When Co₆CaAs₄ [P6̄m2, No. 187] is calculated with DFT (PBE), the largest spin moment on one atom is 0.120 μB.

We ran r2SCAN meta-GGA on MnCdTe₂ [Pm, No. 6] and found that its largest spin moment on one atom is 4.382 μB.

We ran DFT (PBE) on Co₂BaSi₂ [P2₁/c, No. 14] and found that its largest spin moment on one atom is 0.000 μB.

We ran PBE+U on CoZnCr4O8 [F-43m] and found that its largest spin moment on one atom is 2.960 μB.

We ran r2SCAN meta-GGA on Li3Cr2NiO6 [C2/m] and found that its largest spin moment on one atom is 2.690 μB.

When double perovskite FeCrLa₂O₆ [R3̄, No. 148] is calculated with DFT (PBEsol), the largest spin moment on one atom is 3.758 μB.

We ran r2SCAN meta-GGA on PbVAlO4 [Cmce] and found that its largest spin moment on one atom is 1.840 μB.

We ran DFT (PBE) on SbFeNi₂O₆ [R3, No. 146] ((0001) in-plane biaxial strain of +2%) and found that its largest spin moment on one atom is 1.522 μB and its mean in-plane stress, positive in tension is 6.016 GPa.

We ran PBE+U on Pt₆EuB₄ [P3̄m1, No. 164] and found that its largest spin moment on one atom is 6.730 μB.

We ran r²SCAN+rVV10 on CrAgTe₂ [R3m, No. 160] and found that its largest spin moment on one atom is 3.178 μB.

We ran r2SCAN meta-GGA on Al₂VP₃O₁₂ [C2, No. 5] and found that its largest spin moment on one atom is 1.830 μB.

We ran r2SCAN meta-GGA on Mn₂SbNbO₆ [Cmcm, No. 63] and found that its largest spin moment on one atom is 4.500 μB.